Computed values

| crystal | space group | theory | volume [Å³ per atom] |
|---|---|---|---|
| W3Si4 | I4/mmm | r²SCAN+SOC | 13.7 |
| boron monoselenide | R-3m, No. 166 | PET-OMAD-S+D3(BJ) (machine-learned potential) | 15.1 |